Crystal, System, Functional, Remark, Adsorbate-induced shift in the spin moment of the FM slab [μB per molecule]
bare Co(0001), "ordered monolayer of the phosphonic acid C11H26NO3P (R-PO(OH)2 → RPO3H* + ½ H2, R = 11-aminoundecyl), 3.17 molecules per nm², 1 per cell", optB88-vdW on rev-vdW-DF2 geometries, not checked against measurements; uncertain by about 0.2 μB, 0.1